First-principles data

t-HfO₂ (110) slab in vacuum (P42/nmc, 4 cation layers), Miller indices referred to a 3.6 × 3.6 × 5.2 Å cell, 2 H₂O adsorbed per 26 Å² surface cell on each side
functional: PBEsol on r2SCAN+rVV10 geometries
remark: not checked against measurements
formation energy relative to monoclinic P21/c bulk and gas-phase H₂O at 0 K: 1.6 meV per cation
energy of the uncleaved crystal above the bulk monoclinic phase (space group P21/c): 134.8 meV per cation